Crystal; Symmetry; System; Functional; Remark; Result; lab value
Lu4Ba3O9; R3; +2.4% isotropic strain within the (10-10) plane; DFT (PBEsol); -; "lowest Γ-point phonon frequency excluding acoustic modes (imaginary reported as negative) 38.83 1/cm; ε∞ (isotropic average) 4.358; directionally averaged long-wavelength refractive index 2.088"; -
PbSn3Cs4Sb4; P3m1; -; r2SCAN meta-GGA; -; volume per atom 42.1 Å3/atom; -
AcScSeO6; P312; -; r2SCAN+D3(BJ); -; hole effective mass mh* harmonically averaged over directions 1.383 m0; -
Zr3FeRh2; P4/mmm; -; HSE06 hybrid DFT; doubtful; lowest Γ-point phonon frequency excluding acoustic modes (imaginary reported as negative) 42.29 1/cm; -
Au2BaSiTe3Se; P1; -; r2SCAN meta-GGA; doubtful; "ε∞ (isotropic average) 7.629; directionally averaged long-wavelength refractive index 2.762"; -
Sr2PtCu3; R-3m; -; HSE06 hybrid DFT; -; "DOS within ~0.2 eV of EF 0.333 states/eV per atom; VRH shear modulus G 17.26 GPa; Young's modulus E in the Hill approximation 47.41 GPa; elastic constant C11 78.82 GPa; elastic constant C12 56.95 GPa; elastic constant C13 47.17 GPa"; -
K3RbBeP2; R3m; -; DFT (PBEsol); without LO-TO splitting; maximum zone-center phonon frequency (no LO-TO splitting) 854 1/cm; -
Co3Al; Fm-3m; -; r2SCAN meta-GGA; -; "density 7.479 g/cc; mean nearest-neighbour (NN) spacing 2.449 angstrom; a-axis length 5.656 angstrom; mean Co-site bond distance (CN = 8) 2.449 angstrom"; -
LiSi2P3; Imm2; -; optB86b-vdW; -; volume per atom 19.0 Å3/atom; -
Sn2ZrS5Se; P3m1; -; r2SCAN+D3(BJ); -; enthalpy of formation -0.99 eV per atom; -
BiNiLa; F-43m; -; DFT (PBEsol); -; volume per atom 24.3 Å3/atom; -
CdO; P6_3mc; -; HSE03; -; calculated Eg^dir 0.797 eV; CdO (Fm-3m): smallest direct gap = 2.2 eV
HgNa2GeTeSSe2; P1; -; HSE06 hybrid DFT; -; enthalpy of formation -0.64 eV per atom; -
Cu2Mg2Ba; I4/mmm; -; r2SCAN meta-GGA; -; lowest Γ-point phonon frequency excluding acoustic modes (imaginary reported as negative) 94.34 1/cm; -
Al4CuCoTa4; Amm2; -; r2SCAN+rVV10; doubtful: it includes the strain energy of another functional's geometry; enthalpy of formation -0.26 eV per atom; -
TiHfMg2N4; P2/m; -; HSE06 hybrid DFT; -; volume per atom 10.5 Å3/atom; -